Calculated properties

Formula; Case; Theory; Remark; Shortest C-Sr bond length between adsorbate and surface [Å]; Shortest Ga-O bond length between adsorbate and surface [Å]; Largest change in Ga–C bond distance upon adsorption [Å]
GaMe3 adsorbed on hydroxylated tetragonal SrTiO3(001), SrO-ended, with 3.3 OH that bridge two Sr and 3.3 lattice OH per nm²; coverage 0.83 × 10¹⁴ cm⁻², molecular state; r2SCAN+rVV10; "the real surface's reconstruction is left out; the surface is metastable, as it has a lower form; a bond of the surface opens"; 2.90; 1.95; 0.055